[r2SCAN] Lu2S3 in Fddd: B0 = 57 GPa
[PBEsol] LaWSbO6 in P2_1/c, No. 14: B0 = 65 GPa
[r2SCAN+rVV10] Sr2Rh2Zn in P-3m1, No. 164: B0 = 38 GPa
[r2SCAN] W2ReSi in P4/nmm: B0 = 302 GPa
[r2SCAN] SrIr3Te6 in P-31m, No. 162: B0 = 42 GPa
[r2SCAN] BiRhO3 in R3c: B0 = 147 GPa
[r2SCAN] Ta5Fe5Ru5Ga3Al2 in P4/nmm, No. 129: B0 = 202 GPa
[r2SCAN] Sr2Bi3FeO12 in P-31m: B0 = 87 GPa
[r2SCAN] SnIr8Si13S11 in P1, No. 1: B0 = 143 GPa
[r2SCAN] CdSiN2 in Pna2_1, No. 33: B0 = 190 GPa
[r2SCAN] Ti7Al3B20 in Pmmm, No. 47: B0 = 245 GPa
[r2SCAN] Ti2V3CrB2C4 in Amm2, No. 38: B0 = 271 GPa
[r2SCAN] FeSiN2 in Cc, No. 9: B0 = 205 GPa
[r2SCAN] Zn3Ga6Ge3As4P8 in C2, No. 5: B0 = 81 GPa
[r2SCAN+rVV10] CsY3Ga2Te4 in P2/m, No. 10: B0 = 26 GPa
[r2SCAN] Si22BAsO48 in C2, No. 5: B0 = 43 GPa